thermal atomic layer deposition of Ir on Ir(111) from IrCl₃ and Zn(C₂H₅)₂, with IrCl₃ dosed first, doses: 10 Pa for 2 s then 100 Pa for 10 s, with 5 s purges by a mean-field microkinetic model on RPBE//rev-vdW-DF2 (worse than guessing on published processes) (remark: this model missed its lab check; unlimited, CVD-like growth from an endless supply of gas, with solid C favoured) → net Ir growth per cycle (300 °C) 15 atoms/nm², net Ir growth per cycle (400 °C) 630 atoms/nm²